Calculated properties

| crystal | symmetry | system | functional | result | measured |
|---|---|---|---|---|---|
| Ba2HfO4 | I4/mmm | face: (1 0 0) | a learned potential, on slabs that it relaxed and DFT didn't | average surface energy of the equilibrium crystal shape from slabs relaxed with a machine-learned potential rather than DFT 0.99 J m⁻²; area fraction of the dominant facet family in the Wulff shape (MLIP-relaxed slabs, no DFT relaxation) 43 %; equilibrium crystal shape (ECS) flatness (slabs relaxed by ML potential, not DFT) 1.506; Wulff shape elongation (MLIP-relaxed slabs, no DFT relaxation) 1; Wulff particle sphericity Ψ (surface slabs relaxed by a machine-learning force field, not DFT) 0.86; Wulff area fraction of {100} from slabs relaxed with a machine-learned potential and not with DFT 14 % | - |
| SnIn2ZnO6 | R3 | Ni_Sn defect | the study of a defect (r²SCAN, against HSE06's band edges) | defect formation enthalpy at mid-gap E_F under the growth conditions most favourable to the defect 1.35 eV | - |
| rhombohedral FeF3 | R-3c | - | r²SCAN+U | largest local moment 4.08 μ_B; magnetic polarization J 0.00 T; energy gain of the FM state over the most stable alternative spin configuration -135 meV per magnetic atom | ordered moment 4.45 μB (rhombohedral, for Fe, neutron diffraction), saturation magnetisation 0.004 T (300 K) |
| Al2Mg2S5 | P-3m1 | - | r²SCAN+rVV10 | magnetic moment per atom 0.00 μB per atom | - |
| CdGeN2 | Pna21 | - | the study of doping limits (r²SCAN+rVV10, against HSE06's band edges) | E_C − E_F at the n-type doping limit -1.17 eV; E_F − E_V at the p-type doping limit 1.47 eV | - |
| NbCuK2Se4 | Fddd | - | r2SCAN | formation energy from the elements -1.11 eV atom⁻¹ | - |
| Ir2Mg | P63/mmc | - | r2SCAN | magnetic moment per atom 0.00 μB per atom | - |
| Bi5Ba5O13 | C2 | H_i defect | r²SCAN, against HSE06's band edges | formation energy of H_i⁺ at the VBM -0.79 eV | - |
| LiNO3 | R-3c | - | the study of doping limits (r²SCAN+rVV10, against HSE06's band edges) | E_C − E_F at the n-type doping limit 0.71 eV; E_F − E_V at the p-type doping limit 2.04 eV | - |
| defect chalcopyrite Ga2HgSe4(103) slab | - | - | r²SCAN+rVV10 | surface energy 0.59 J m⁻² | - |
| In12OsV3O28 | Imm2 | - | r2SCAN | shear modulus of elasticity 71 GPa; E 186 GPa | - |
| Bi4SeS5 | C2/m | - | r²SCAN+rVV10 | volume 28.1 Å³ per atom | - |